DFT results

crystal	system	theory	remark	zero-point correction to the activation barrier [eV]
otherwise hydrogen-terminated Si(110) surface	reaction Ge2H5* + H* → GeH2* + GeH4(g) (elimination from an adsorbed fragment; the group's GeH3 leaves with the other site's H, and its Ge atom bonds to that site) at two bonded surface atoms (Ge-Ge2H5 and Ge-H), 1.25 nm² supercell	r2SCAN+rVV10	the saddle may be that of another motion	-0.07